First-principles data

According to DFT-PBEsol, ordered Ta0.5Nb0.5Pd2 [Cmmm, #65] ((001) plane strained biaxially by +1%) has a DOS within ~0.2 eV of EF of 0.631 states/eV per atom, an energy relative to the unstrained structure of 4.272 meV atom⁻¹ and an average of the two in-plane principal stresses (tension taken as positive) of 4.249 GPa.
According to DFT (LDA), Zr2HfSTe5 [Cm, #8] ((001) plane strained biaxially by -1%) has a DOS within ~0.2 eV of EF of 0.245 states/eV per atom.
According to DFT-r2SCAN, Ba2IrPtIn4 [Amm2] (+2% uniaxial strain along [010], other dimensions held) (remark: doubtful) has a DOS within ~0.2 eV of EF of 0.382 states/eV per atom.
According to vdW-DF, infinite-layer SrCuO2 [P4/mmm] (-3.6% biaxial strain in the (100) plane) has a DOS within ~0.2 eV of EF of 0.223 states/eV per atom, a Fermi-surface average of vF of 5.659 10⁵ m/s, an energy relative to the unstrained structure of 23.27 meV atom⁻¹ and an average of the two in-plane principal stresses (tension taken as positive) of -7.742 GPa.
According to EV93, AgTi [Pm-3m, #221] has a DOS within ~0.2 eV of EF of 0.860 states/eV per atom, a Fermi-surface average of vF of 3.088 10⁵ m/s, a spin polarization around the Fermi energy of 8.17 % and a maximum local spin moment of 0.778 Bohr magnetons.
At the WC level, KAsNb2O6 [Amm2, #38] (under 6 GPa) shows a DOS within ~0.2 eV of EF of 0.405 states/eV per atom.
At the DFT-PBEsol level, LaCuO3 [R-3c] (+0.5% biaxial strain in the (0001) plane) shows a DOS within ~0.2 eV of EF of 0.266 states/eV per atom, an energy relative to the unstrained structure of 0.347 meV atom⁻¹ and an average of the two in-plane principal stresses (tension taken as positive) of 1.321 GPa.
At the DFT (LDA) level, SnNiAu2 [R3m, #160] (strained +5.4% in shear between [1-100] and [0001]) shows a DOS within ~0.2 eV of EF of 0.550 states/eV per atom and a Fermi-surface average of vF of 6.085 10⁵ m/s.
At the MS-B86bl level, FePtPdTe6 [P312, #149] shows a DOS within ~0.2 eV of EF of 0.538 states/eV per atom and a maximum local spin moment of 0.017 Bohr magnetons.
According to DFT-PBEsol, WV3CN2 [Imm2, #44] ((010) plane strained biaxially by -1.2%) has a DOS within ~0.2 eV of EF of 0.565 states/eV per atom, an energy relative to the unstrained structure of 7.340 meV atom⁻¹ and an average of the two in-plane principal stresses (tension taken as positive) of -10.14 GPa.
According to DFT-HSE06, BaMn2In2 [I4/mmm] has a DOS within ~0.2 eV of EF of 0.571 states/eV per atom and a maximum local spin moment of 4.554 Bohr magnetons.
According to DFT-r2SCAN, Mn7Ni [Pmmm] (+4.5% biaxial strain in the (001) plane) (remark: doubtful) has a DOS within ~0.2 eV of EF of 0.857 states/eV per atom, a spin polarization around the Fermi energy of 0.96 % and a maximum local spin moment of 2.992 Bohr magnetons.